{"formula": "Ta2FeCoNi4", "sg": "Cmmm", "xc": "PBEsol", "formation energy from the elements [eV per atom]": -0.28}